## beta-gallium sesquioxide in No. 12, Va$_{O}$–Li$_{Ga}$ pair, charge +2, spin 1, on the Ga site with 4 O at a mean 1.84 Å and the O site with 3 Ga at a mean 1.91 Å, about Cs symmetry, nucleus: Ga with 4 O at 1.83 to 1.87 Å, 3.31 Å from the atom with the most spin, mean of 2 alike
r2SCAN on HSE06 geometries results
e²qQ/h for ⁶⁹Ga: 17.8 MHz
local spin population from Voronoi analysis: -0.002 electrons

## gallium mononitride, point defect Ru$_{Ga}$, charge 0, spin 1/2, about Cs symmetry, nucleus: Ga with 4 N at 1.93 to 1.96 Å, 6.39 Å from the atom with the most spin, mean of 2 alike
hybrid DFT (HSE06) results
e²qQ/h for ⁶⁹Ga: 3.78 MHz
EFG asymmetry parameter η: 0.27
local spin population from Voronoi analysis: 0.001 electrons
p-orbital spin population in the atom's PAW sphere: 0.001 electrons